DFT results

transition-state theory on rev-vdW-DF2//r2SCAN+rVV10 run on amorphous SiO2 with 4.1 OH/nm², reaction [C4H12NSi]* + Mo(PhEt)2 → [C4H12NSi]Mo(PhEt)* + PhEt (Mo(PhEt)2 = bis(ethylbenzene)molybdenum) at a full inhibitor layer of bis(dimethylamino)dimethylsilane (bound by SiMe2(NMe2)2 + H* → SiC4H12N* + C2H7N; 2.1 per nm²), less one molecule per cell,, 1.45 nm² cell, gas at 10 Pa (remark: not checked against measurements; a lower path may exist; from a constrained structure, not a true saddle; one patch of a glass that a learned potential made; the reference layer relaxed to a lower form; the slab has a lower form; with estimated vibrations) finished: log10(r_net / s⁻¹) per site at 150 °C, competing reactions neglected = -23.2, log10(r_net / s⁻¹) per site at 250 °C, competing reactions neglected = -19.1, log10(r_net / s⁻¹) per site at 350 °C, competing reactions neglected = -16.3
transition-state theory on optB88-vdW//r2SCAN+rVV10 run on bare tungsten(110), reaction [C2H6N]* + HfCp2Cl2 → Cl* + [C2H6N]Hf(C5H5)2Cl (HfCp2Cl2 = dichlorobis(cyclopentadienyl)hafnium) at a full inhibitor layer of bis(dimethylamino)dimethylsilane (bound by SiMe2(NMe2)2 → SiC4H12N* + C2H6N*; 1.3 per nm²), 1.48 nm² cell, gas at 10 Pa (remark: not checked against measurements; from a constrained structure, not a true saddle; with estimated vibrations) finished: log10(r_net / s⁻¹) per site at 150 °C, competing reactions neglected = -15.6, log10(r_net / s⁻¹) per site at 250 °C, competing reactions neglected = -13.0, log10(r_net / s⁻¹) per site at 350 °C, competing reactions neglected = -11.2